| crystal | symmetry | system | functional | result |
|---|---|---|---|---|
| CaVAsO₆ | Cm | (001) in-plane biaxial strain of +0.5% | HSE06 | computed electronic band gap 3.87 eV |
| Pt2Se3Te | P3m1 | -1.6% biaxial strain in the (0001) plane | rev-vdW-DF2 | electronic density of states near the Fermi level (within about 0.2 eV) 0.545 states/eV per atom; ΔE vs. the undeformed cell 4.309 meV/atom; avg. in-plane stress (+ = tension) -2.038 GPa |
| Ga₂SSe₂ | P3m1 | at a pressure of 3 GPa | PBE+D3 | electronic density of states near the Fermi level (within about 0.2 eV) 0.262 states/eV per atom |
| NbMoRu2 | P4/mmm | - | PBEsol | average volume per atom 14.9 Å^3/atom |
| TiNbSi₄ | F222 | - | MACE-MPA-0 (machine-learned potential) | VRH shear modulus G 122.0 GPa; Young's modulus (Voigt–Reuss–Hill average) 299.5 GPa |
| silver(I,III) oxide | P4₂/mmc | - | PBE | electronic density of states near the Fermi level (within about 0.2 eV) 0.449 states/eV per atom; average vF 3.526 10⁵ m/s |
| NbWSe₄ | Cmmm | - | PET-OMAD-S (machine-learned potential) | average volume per atom 21.7 Å^3/atom |
| tetragonal PTO | - | under uniaxial strain of -0.75% in the [110] direction | SevenNet-0 (machine-learned potential) | ΔE vs. the undeformed cell 0.387 meV/atom; tension-positive uniaxial stress -1.159 GPa |